Computed values

r2SCAN meta-GGA run on monoclinic K3NpO4(O2) in P21/c finished: mean phonon frequency (K) = 130 cm-1, mean phonon frequency (Np) = 160 cm-1, mean phonon frequency (O) = 368 cm-1
r²SCAN+rVV10 run on rhombohedral RbLaSeS in R3m, at 300 K finished: lattice thermal conductivity = 3.1 W/(m K), isotopically pure lattice thermal conductivity = 3.1 W/(m K), lattice thermal conductivity in 100 nm grains = 2.3 W/(m K), lattice thermal diffusivity = 2.4 mm²/s, isochoric heat capacity = 1.25 MJ/(m³ K), heat capacity weighted anharmonic linewidth percent of frequency = 1.5
r²SCAN and r²SCAN+rVV10 run on CdZnTeSe in R3m finished: highest polar longitudinal frequency = 212 cm-1
r²SCAN + spin-orbit coupling run on orthorhombic strontium zinc oxide (SrZnO2) in Pna21, n-type carriers finished: Seebeck coefficient at 600 K (doping 1e+18 per cm³) = -452 μV/K, Seebeck coefficient at 600 K (doping 1e+19 per cm³) = -259 μV/K, Seebeck coefficient at 600 K (doping 1e+20 per cm³) = -97 μV/K
r²SCAN+rVV10 run on orthorhombic Ba5TeSe4 in Immm, at 600 K finished: frequency below which heat is carried (50%) = 44 cm-1, frequency below which heat is carried (90%) = 86 cm-1
r2SCAN meta-GGA run on cubic NaDyPd6O8 in Pm-3, at 600 K finished: frequency below which heat is carried (50%) = 63 cm-1, frequency below which heat is carried (90%) = 173 cm-1
r²SCAN+rVV10 run on tetragonal AgMn2InTe4 in I-42m finished: rms displacement along one axis at 0 K (Ag) = 0.054 Å, rms displacement along one axis at 0 K (Mn) = 0.054 Å, rms displacement along one axis at 0 K (In) = 0.045 Å, rms displacement along one axis at 0 K (Te) = 0.044 Å
r2SCAN meta-GGA run on hexagonal ruthenium monoboride (RuB) in P-6m2 finished: superconducting temperature at other mu star (0.10) = 0.00 K, superconducting temperature at other mu star (0.16) = 0.00 K
r²SCAN + spin-orbit coupling run on orthorhombic CdBeS2 in Pmc21, n-type carriers finished: Seebeck coefficient at 600 K (doping 1e+18 per cm³) = -415 μV/K, Seebeck coefficient at 600 K (doping 1e+19 per cm³) = -224 μV/K, Seebeck coefficient at 600 K (doping 1e+20 per cm³) = -77 μV/K
HSE06 + spin-orbit coupling run on trigonal antimony telluride (Sb2Te3) in P-3m1, free holes finished: highest power factor over relaxation time (with a coefficient of at least 100 microvolt per K, 300 K) = 10 ×10¹⁰ W/(m K² s), highest power factor over relaxation time (with a coefficient of at least 100 microvolt per K, 600 K) = 35 ×10¹⁰ W/(m K² s)
r2SCAN meta-GGA run on Ba2NdSbO6 in R-3, at 300 K finished: frequency below which heat is carried in 100 nm grains (50%) = 130 cm-1, frequency below which heat is carried in 100 nm grains (90%) = 400 cm-1
HSE06 + spin-orbit coupling run on Li2CN2 in I4/mmm, electrons finished: Seebeck coefficient at 600 K (doping 1e+18 per cm³) = -571 μV/K, Seebeck coefficient at 600 K (doping 1e+19 per cm³) = -374 μV/K, Seebeck coefficient at 600 K (doping 1e+20 per cm³) = -189 μV/K, Seebeck coefficient at 600 K (doping 1e+21 per cm³) = -65 μV/K